{"compound": "bare rutile TiO2(110)", "system": "ordered monolayer of the thiol C6HF5S (R-SH → RS* + H*, R = pentafluorophenyl, H* on a surface anion), 2.61 molecules per nm², 1 per cell", "method": "rev-vdW-DF2", "remark": "sensitive to the slab's thickness", "average number of bonds formed with the substrate [per molecule]": 1, "distance from the adsorbed molecule's S to the surface Ti it is bonded to [angstrom]": 2.45}
{"compound": "nitrided SiO2 on the 4H-SiC{0001} faces", "system": "O atom (bonded to 2 Si at 1.58 to 1.69 Å with an angle of 145°; 2.2 Å from the defect's centre; 0.9 Å into the amorphous SiO2 from the interface at the C face (000-1) of 4H-SiC) at interstitial H (charge -1; 0.2 Å into the amorphous SiO2 from the interface at the C face (000-1) of 4H-SiC) in a stack", "method": "HSE06 hybrid DFT", "remark": "one small model of the interface; atoms move off their sites", "O IAO charge (ground state) [e]": -0.93}